At the AM05 level, YHf$_2$N$_3$ (space group I4/mmm) shows an electronic density of states near the Fermi level (within about 0.2 eV) of 0.235 states/eV per atom.
At the r²SCAN+rVV10 level, RuTeCl (space group P-1) (P-1 order with 62% unlike pairs) shows a cell volume per atom of 23 A^3/atom.
According to GFN1-xTB (tight binding), Nb$_2$Se (space group P4/nmm) (remark: doubtful: it relaxed to a cell whose proportions differ from the given one's by over 8%) has a softest optical mode frequency at q = 0 (negative if unstable) of 50.79 cm⁻¹.
At the DFT (LDA) level, 4H-silicon carbide shows a bulk modulus B of 227 GPa. Experimentally, SiC (P63mc) has a bulk modulus of 220 GPa (4H, 300 K).
According to DFT-PBEsol, CaLaPd$_2$As$_2$ (space group P-3m1) (-2.25% (0001) biaxial strain) has an electronic density of states near the Fermi level (within about 0.2 eV) of 0.241 states/eV per atom, an E$_{strain}$ of 17.97 meV per atom and an average in-plane stress (tensile positive) of -6.255 GPa.
According to DFT-HSE06, Hg$_2$Zn$_6$S$_7$Se (space group P3m1) has a calculated band gap of 1.8 eV.
At the HSE06+D3(BJ) level, VPtS$_3$Se (space group P3m1) (ferromagnetically ordered) shows a largest atomic spin magnetic moment of 1.319 Bohr magnetons.
According to optB88-vdW, SnGe$_2$SeTe$_2$ (space group Immm) (remark: doubtful: it includes the strain energy of another functional's geometry) has a formation energy of -0.2 eV per atom.